Calculated properties

* Wulff-shaped particle of brookite (Pbca) TiO2, with water at a chemical potential of -1.5 eV from a free molecule's energy at 0 K, from bulk and surface energies alone: one-shot HSE06 on r2SCAN+rVV10 orbitals and geometries (remark: the same calculation in r2SCAN+rVV10 missed its lab check; probably wrong, as the bulk phases come out in the wrong order) equivalent sphere diameter above which it is more stable than the rutile (P42/mnm) phase (at that phase's density) 3.7 nm
* Ru(acac)3* → Ru(CH3C(O)CHC(CH2)O)(acac)2* + H* on Ru(10-15), acac: acetylacetonate: optB88-vdW//rev-vdW-DF2 (remark: this method puts whole depositions too far uphill) reaction energy (each species adsorbed separately) -0.68 eV
* H-terminated Si(110) (one H per top Si atom) with 4.8 H per nm² additionally adsorbed, reaction H(g) → H(surface), simulation cell with a 1.25 nm² cross-section parallel to the surface: r2SCAN+rVV10 (remark: this method missed its lab check on metals; a rebuilt layer, which a real surface needn't reach) mean reaction energy (from zero up to this coverage) -2.27 eV
* amorphous oxide of Ga and Zn in the atomic ratio 1:1, O atom (bonded to 2 Ga and 1 Zn; 3.84 Å from the defect) at an O vacancy holding two H (charge +2; as one H on metal and a hydroxyl; the missing O was bonded to 2 Ga and 2 Zn; nearest metals Ga at 1.8 Å, Zn at 2.6 Å, Zn at 2.9 Å, Ga at 3.0 Å and Zn at 3.1 Å): r²SCAN (remark: not checked against measurements; a learned potential made the glass; without the cell's charged background, about 0.2 eV higher per unit of positive charge; with the core hole its sign may differ) initial-state O 1s binding-energy shift (relative to its element's mean in the defect-free film) 0.35 eV, initial-state O 1s binding-energy shift (relative to the same atom without the defect) 0.13 eV
* clean Cu2O(111) surface, reaction Cu* + Hhfac(g) → Cu(hfac)* + H* (on O) at a top Cu atom (originally bonded to 1 O), simulation cell with a 1.24 nm² cross-section parallel to the surface: RPBE//r2SCAN+rVV10 (remark: not checked against measurements) reaction energy of the ligand's uptake -0.04 eV
* reaction CHCC* → CCC* + H* on Si-terminated ZrSi2(021) (axes c < a < b): harmonic transition-state theory on optB88-vdW//rev-vdW-DF2 (remark: the same calculation in rev-vdW-DF2 missed its lab check on barriers) log10 of the forward rate constant in s⁻¹ (200 °C) -1.1, log10 of the forward rate constant in s⁻¹ (300 °C) 1.4, log10 of the forward rate constant in s⁻¹ (400 °C) 3.2, log10 of the backward rate constant in s⁻¹ (300 °C, per site at unit coverages) 4.1
* alpha-quartz SiO2 (P3221), C on Si's site next to N on O's site, charge -1, C1 symmetry, local vibrational mode: the 3rd highest of 4, in a phonon gap: r²SCAN (remark: its lab check passed, but had no case like this; the structure may be metastable in r2SCAN) isotope shift of the harmonic wavenumber (¹⁵N in place of ¹⁴N at the defect's N) -1.9 cm-1, isotope shift of the harmonic wavenumber (¹³C in place of ¹²C at the defect's C) -4.2 cm-1
* single Ru adatom on the Mo(110) surface whose outermost layer is one-quarter Cu: transition-state theory on PBEsol with r2SCAN+rVV10's prefactor (remark: not checked against measurements; the added element's arrangement is assumed) rate per path of hopping in the easiest direction (25 °C) 2.1e-05 s⁻¹, rate per path of hopping in the easiest direction (100 °C) 0.053 s⁻¹, rate per path of hopping in the easiest direction (250 °C) 400 s⁻¹, rate per path of hopping in the easiest direction (400 °C) 56000 s⁻¹